When the (10-10) surface plane of Ca2VIr3 (space group P63/mmc) (14.2 Å thick) is calculated with HSE12 (remark: doubtful: it includes the strain energy of another functional's geometry), the surface energy is 1.60 J/m². When SmCu2Sn2 (space group P4/nmm) is calculated with HSE, the density of states within about 0.2 eV of the Fermi level is 0.453 states/eV per atom, the spin polarisation near the Fermi level is 11.12 % and the largest spin moment on one atom is 5.857 μB.